Simulation summary

SrF<sub>2</sub> [Fm-3m] (CaF2 prototype, tensile axis ∥ [111], all other σ<sub>ij</sub> = 0) was studied in DFT (r2SCAN), where its shortest Sr-F distance (among the unstrained crystal's neighbours, at the highest stress) equals 2.48 Å, its longest Sr-F distance (among the unstrained crystal's neighbours, at the highest stress) equals 2.87 Å, its shortest F-F distance (among the unstrained crystal's neighbours, at the highest stress) equals 2.97 Å and its longest F-F distance (among the unstrained crystal's neighbours, at the highest stress) equals 3.00 Å.